DFT results

| Formula | Case | Functional | Highest harmonic vibrational frequency [cm⁻¹] |
|---|---|---|---|
| neutral complex [WF<sub>2</sub>(OH)<sub>2</sub>(H<sub>2</sub>O)<sub>2</sub>] in water | distorted octahedral, triplet | B3LYP-D4/C-PCM with no outer waters | 3813 |
| aqueous [Ga(CH2N5)(CH3N5)(OH)2(H2O)] | trigonal bipyramidal, singlet, ligand bound by 2 ring N, protonated at ring N; ligand, in any protonation state: 5-aminotetrazolate | B3LYP-D4/C-PCM with no outer waters | 3826 |
| Ti(C<sub>7</sub>H<sub>5</sub>O<sub>3</sub>)(OH)(H<sub>2</sub>O)<sub>3</sub>²⁺ (aq) | distorted octahedral, singlet, ligand bound by 1 carboxyl O and 1 phenolic O, protonated at carboxyl O; ligand, in any protonation state: salicylate | B3LYP-D4/C-PCM with no outer waters | 3805 |
| neutral complex [Co(C<sub>5</sub>H<sub>7</sub>O<sub>2</sub>)<sub>2</sub>(H<sub>2</sub>O)<sub>2</sub>] in water | octahedral, quartet, ligand bound by 4 carbonyl O; ligand, in any protonation state: acetylacetonate | B3LYP-D4/C-PCM with no outer waters | 3834 |
| Ir(C<sub>3</sub>H<sub>4</sub>N<sub>2</sub>)(OH)(H<sub>2</sub>O)<sub>4</sub>²⁺ (aq) | octahedral, singlet, ligand bound by 1 ring N, protonated at ring N; ligand, in any protonation state: imidazole | B3LYP-D4/C-PCM with no outer waters | 3784 |
| aqueous [Ce(C7H3NO4)(H2O)6]⁺ | capped square antiprismatic, doublet, ligand bound by 2 carboxyl O and 1 ring N; ligand, in any protonation state: dipicolinate | B3LYP-D4/C-PCM with no outer waters | 3842 |
| [Au(C<sub>3</sub>H<sub>3</sub>N<sub>2</sub>)<sub>2</sub>]⁻ anion in water | linear, singlet, ligand bound by 2 ring N; ligand, in any protonation state: imidazole | B3LYP-D4/C-PCM with no outer waters | 3256 |
| Au(C<sub>2</sub>H<sub>3</sub>N<sub>3</sub>)<sub>2</sub>⁺ (aq) | linear, singlet, ligand bound by 2 ring N, protonated at ring N ×2; ligand, in any protonation state: 1,2,4-triazole | B3LYP-D4/C-PCM with no outer waters | 3576 |
| neutral complex [Pt(CH<sub>2</sub>N<sub>5</sub>)(OH)(H<sub>2</sub>O)<sub>2</sub>] in water | square planar, singlet, ligand bound by 1 ring N; ligand, in any protonation state: 5-aminotetrazolate | B3LYP-D4/C-PCM with no outer waters | 3764 |
| In(C<sub>2</sub>HO<sub>4</sub>)(H<sub>2</sub>O)<sub>5</sub>²⁺ (aq) | octahedral, singlet, ligand bound by 1 carboxyl O, protonated at carboxyl O; ligand, in any protonation state: oxalate | B3LYP-D4/C-PCM with no outer waters | 3794 |
| Pt(C<sub>2</sub>H<sub>3</sub>N<sub>3</sub>)<sub>2</sub>(H<sub>2</sub>O)<sub>2</sub>²⁺ (aq) | square planar, singlet, ligand bound by 2 ring N, protonated at ring N ×2; ligand, in any protonation state: 1,2,4-triazole | B3LYP-D4/C-PCM with no outer waters | 3767 |
| [SiO<sub>2</sub>(C<sub>6</sub>H<sub>5</sub>O<sub>3</sub>)(OH)]2- in aqueous media | tetrahedral, singlet, ligand bound by 1 phenolic O; ligand, in any protonation state: maltolate | B3LYP-D4/C-PCM with no outer waters | 3814 |